Randomly placed W atoms on Al sites in NiAl [Pm-3m] (2.8 per 100 lattice sites, or 6% of the Al sites, atoms at rest, averaged over directions) was studied in r2SCAN + Kubo-Greenwood on PBEsol geometries, where its ρ0 equals 46.1 uOhm cm and its residual electrical resistivity normalized by defect concentration equals 16 μΩ cm per % of sites.

Randomly placed Rh atoms on Si sites in RhSi [Pnma] (12.0 per 100 lattice sites, or 24% of the Si sites, atoms at rest, averaged over directions) was studied in LDA + Kubo-Greenwood on PBEsol geometries (remark: may be somewhat high, as the method gives the perfect crystal a resistivity too; the host has few or slow carriers, so it may be off severalfold; the lattice partly rebuilt itself on relaxing; a cell changed shape, which a film might not allow; not fully relaxed), where its ρ0 equals 177 uOhm cm and its residual electrical resistivity normalized by defect concentration equals 15 μΩ cm per % of sites.

Within PBEsol + Kubo-Greenwood, Ag randomly substituted for Ni in NiSi (nickel silicide) [Pnma] (Ni-site fraction 12%, overall site fraction 6.2/100, no phonons, direction-averaged) (remark: the extrapolation to zero broadening is over 20% unsure) is found to have a ρ0 of 10.0 uOhm cm and a residual electrical resistivity normalized by defect concentration of 1.6 μΩ cm per % of sites.

Cu randomly substituted for Mo in Mo [Im3̄m] (6.0 defects per 100 lattice sites, static lattice, directionally averaged) was studied in r2SCAN + Kubo-Greenwood on PBEsol geometries, where its ρ0 equals 32.4 uOhm cm and its residual electrical resistivity normalized by defect concentration equals 5.4 μΩ cm per % of sites.

Within LDA + Kubo-Greenwood on PBEsol geometries, randomly placed Mg atoms on Al sites in CuAl2 [I4/mcm] (11.9 per 100 lattice sites, or 18% of the Al sites, atoms at rest, averaged over directions) is found to have a ρ0 of 19.4 uOhm cm and a residual electrical resistivity normalized by defect concentration of 1.6 μΩ cm per % of sites.

Within LDA + Kubo-Greenwood on PBEsol geometries, Ir randomly substituted for Ti in TiSi₂ (titanium silicide) [Fddd] (Ti-site fraction 9%, overall site fraction 2.9/100, no phonons, direction-averaged) is found to have a ρ0 of 111 uOhm cm and a residual electrical resistivity normalized by defect concentration of 39 μΩ cm per % of sites.

W randomly substituted for Al in Al [Fm3̄m] (12.0 defects per 100 lattice sites, static lattice, directionally averaged) was studied in PBEsol + Kubo-Greenwood, where its ρ0 equals 87.2 uOhm cm and its residual electrical resistivity normalized by defect concentration equals 7.3 μΩ cm per % of sites.

Within r2SCAN + Kubo-Greenwood on PBEsol geometries, Al randomly substituted for Si in NiSi₂ (nickel silicide) [Fm3̄m] (Si-site fraction 9%, overall site fraction 5.8/100, no phonons, direction-averaged) (remark: the extrapolation to zero broadening is over 20% unsure; may be somewhat high, as the method gives the perfect crystal a resistivity too) is found to have a ρ0 of 8.1 uOhm cm and a residual electrical resistivity normalized by defect concentration of 1.4 μΩ cm per % of sites.

Within r2SCAN + Kubo-Greenwood on PBEsol geometries, O randomly substituted for N in Ta₂N (tantalum nitride) [P3̄m1] (N-site fraction 18%, overall site fraction 6.1/100, no phonons, direction-averaged) is found to have a ρ0 of 20.8 uOhm cm and a residual electrical resistivity normalized by defect concentration of 3.4 μΩ cm per % of sites.

Within r2SCAN + Kubo-Greenwood on PBEsol geometries, randomly placed Ru atoms on Ti sites in TiN [Fm-3m] (2.9 per 100 lattice sites, or 6% of the Ti sites, atoms at rest, averaged over directions) is found to have a ρ0 of 35.2 uOhm cm and a residual electrical resistivity normalized by defect concentration of 12 μΩ cm per % of sites.

Within r2SCAN + Kubo-Greenwood on PBEsol geometries, Cl randomly substituted for Mo in Mo₃Si (molybdenum silicide) [Pm3̄n] (Mo-site fraction 8%, overall site fraction 6.2/100, no phonons, direction-averaged) (remark: many defects may have changed form on relaxing) is found to have a ρ0 of 88.8 uOhm cm and a residual electrical resistivity normalized by defect concentration of 14 μΩ cm per % of sites.

Randomly placed Mo atoms on Cu sites in Cu [Fm-3m] (12.0 per 100 lattice sites, begun with parallel moments, atoms at rest, averaged over directions, two spin channels in parallel) was studied in r2SCAN + Kubo-Greenwood on PBEsol geometries (remark: spin mixing could raise it; this functional tends to overestimate metals' moments; relaxed without spin), where its ρ0 equals 137 uOhm cm and its residual electrical resistivity normalized by defect concentration equals 11 μΩ cm per % of sites.